HfTa2W4 (P1, #1) / DFT-r2SCAN / E_form -0.1 eV/atom
Th2ReOs7B8 (P1, #1) / DFT-r2SCAN / crystallographic density Dx 14.83 g/cm³ / energy above the lowest-energy combination of other phases 15 meV atom⁻¹ / atomization energy per atom 7.46 eV/atom / total DOS at the Fermi energy 0.44 per eV per atom